First-principles data

r2SCAN+rVV10 run on CuSnS3 [P2_1/m] finished: volumetric mass density = 4.142 g/cm³, nearest-neighbor distance averaged over all atoms = 2.341 Å, unit-cell parameter a = 6.793 Å, b-axis lattice constant = 3.571 Å, unit-cell parameter c = 9.361 Å, conventional unit cell angle β = 100.5 degrees
HSE06 run on BaTiS4 [C2/c], +1% biaxial strain in the (100) plane finished: calculated bandgap = 2.3 eV